Task: estimate the r2SCAN meta-GGA result for tetragonal Zn₁₂Th (#139).
Answer: shear modulus G 61 GPa and Young's modulus E 152 GPa

Q: What does r²SCAN+rVV10 give for ZnInGeSb3 (Cm)?
A: The shear modulus G is 27 GPa and the Young's modulus E is 68 GPa.

Q: What does r2SCAN meta-GGA give for D019 Fe3Sn (P63/mmc)?
A: The shear modulus G is 51 GPa and the Young's modulus E is 134 GPa.

Q: What does r2SCAN meta-GGA give for Ruddlesden-Popper FeSr₂O₄?
A: The shear modulus G is 71 GPa and the Young's modulus E is 178 GPa.

Task: estimate the r2SCAN meta-GGA result for tetragonal Mo₂Sc₅ (#139).
Answer: shear modulus G 45 GPa and Young's modulus E 114 GPa

Task: estimate the r²SCAN+rVV10 result for orthorhombic PdRhB (#43).
Answer: shear modulus G 68 GPa and Young's modulus E 188 GPa

Task: estimate the r²SCAN+rVV10 result for orthorhombic Ag(C₆H₆)(ClO₄) (#63).
Answer: shear modulus G 10 GPa and Young's modulus E 25 GPa

Q: What does r²SCAN+rVV10 give for cubic silicon(IV) fluoride (SiF₄) (#217)?
A: The shear modulus G is 6 GPa and the Young's modulus E is 15 GPa.

Q: What does r2SCAN meta-GGA give for CsTaWO6 (Ima2)?
A: The shear modulus G is 71 GPa and the Young's modulus E is 175 GPa.

Task: estimate the r2SCAN meta-GGA result for monoclinic Zn₂MgSe₃ (#9).
Answer: shear modulus G 25 GPa and Young's modulus E 65 GPa

Q: What does r2SCAN meta-GGA give for monoclinic PtIr₃La₆ (#11)?
A: The shear modulus G is 16 GPa and the Young's modulus E is 43 GPa.

In the lab, NiSi (Pnma) shows a Young's modulus of 132 GPa (average in polycrystalline thin film).
Task: estimate the r2SCAN meta-GGA result for B2 nickel monosilicide.
Answer: shear modulus G 28 GPa and Young's modulus E 79 GPa

Q: What does r2SCAN meta-GGA give for cubic Pt₃Bi₃O₁₁ (#201)?
A: The shear modulus G is 64 GPa and the Young's modulus E is 170 GPa.

Q: What does r2SCAN meta-GGA give for hexagonal AlCu₂Ca (#194)?
A: The shear modulus G is 35 GPa and the Young's modulus E is 87 GPa.

Task: estimate the r2SCAN meta-GGA result for rhombohedral HgMg₄S₅ (#160).
Answer: shear modulus G 19 GPa and Young's modulus E 52 GPa

Task: estimate the r2SCAN meta-GGA result for orthorhombic Zr₂O (#60).
Answer: shear modulus G 97 GPa and Young's modulus E 244 GPa

Task: estimate the r2SCAN meta-GGA result for DyPdCd2 (Cmcm).
Answer: shear modulus G 30 GPa and Young's modulus E 81 GPa

Task: estimate the r²SCAN+U result for Ca2ZnWO6 (P21/c).
Answer: shear modulus G 67 GPa and Young's modulus E 177 GPa

Q: What does r2SCAN meta-GGA give for hexagonal Zn₄AuZr (#191)?
A: The shear modulus G is 47 GPa and the Young's modulus E is 123 GPa.

Task: estimate the r2SCAN meta-GGA result for Sc3MgAg4 (P4/mmm).
Answer: shear modulus G 33 GPa and Young's modulus E 87 GPa

Task: estimate the r2SCAN meta-GGA result for orthorhombic Ti₂GeSi₃ (#59).
Answer: shear modulus G 105 GPa and Young's modulus E 247 GPa

Q: What does r2SCAN meta-GGA give for cubic Tc₂NbGe (#225)?
A: The shear modulus G is 98 GPa and the Young's modulus E is 261 GPa.

Task: estimate the r2SCAN meta-GGA result for tetragonal La₈Ge₅S (#82).
Answer: shear modulus G 26 GPa and Young's modulus E 67 GPa

Q: What does r²SCAN+rVV10 give for orthorhombic GaLaTe₂ (#63)?
A: The shear modulus G is 23 GPa and the Young's modulus E is 60 GPa.

Task: estimate the r2SCAN meta-GGA result for triclinic WTi₁₅Cu₈O₄₀ (#1).
Answer: shear modulus G 56 GPa and Young's modulus E 151 GPa

Task: estimate the r²SCAN+rVV10 result for In4Se3S2 (C2/m).
Answer: shear modulus G 11 GPa and Young's modulus E 27 GPa

Task: estimate the r2SCAN meta-GGA result for orthorhombic MnWB₂ (#38).
Answer: shear modulus G 200 GPa and Young's modulus E 483 GPa

Q: What does r²SCAN+rVV10 give for triclinic GeTe₃ (#1)?
A: The shear modulus G is 14 GPa and the Young's modulus E is 37 GPa.

Q: What does r2SCAN meta-GGA give for CuPt-type AgPd?
A: The shear modulus G is 48 GPa and the Young's modulus E is 129 GPa.

Task: estimate the r2SCAN meta-GGA result for cubic Sc₂ZnSe₄ (#227).
Answer: shear modulus G 30 GPa and Young's modulus E 78 GPa

Q: What does r2SCAN meta-GGA give for cubic perovskite BaNbO3 (Pm-3m)?
A: The shear modulus G is 100 GPa and the Young's modulus E is 253 GPa.

Task: estimate the r2SCAN meta-GGA result for orthorhombic WTmC₂ (#62).
Answer: shear modulus G 130 GPa and Young's modulus E 326 GPa